{"formula": "zinc-blende CdSe", "case": "(001) plane strained biaxially by +1%", "xc": "DFT (PBE)", "harmonic mean of the directional hole effective masses [m_0]": 0.151, "ΔE vs. the undeformed cell [meV/atom]": 0.666, "average in-plane stress (σxx + σyy)/2 (tensile > 0) [GPa]": 0.347, "measured": "unstrained CdSe (P63mc): hole mass = 0.6 m_e"}
{"formula": "B1 RbF", "case": "under an applied pressure of 3 GPa", "xc": "DFT (PBE)", "remark": "doubtful", "harmonic mean of the directional hole effective masses [m_0]": 2.627}